* gaseous SnMe3(NiPr2), name: (diisopropylamido)trimethyltin: ωB97X-D3(BJ) Hirshfeld charge on the Sn atom 0.54 e, Hirshfeld charge on each methyl ligand -0.13 e, Hirshfeld charge on the diisopropylamido ligand -0.16 e
* gaseous SnCl3(hfac)⁺, doublet, cation of: trichloro(hexafluoroacetylacetonato)tin: ωB97X-D3(BJ) Hirshfeld charge on the Sn atom 0.67 e, Hirshfeld charge on each Cl atom -0.07 e, Hirshfeld charge on the hexafluoroacetylacetonato ligand 0.50 e, Hirshfeld spin population on the Sn atom 0.01, Hirshfeld spin population on each Cl atom 0.00, Hirshfeld spin population on the hexafluoroacetylacetonato ligand 0.99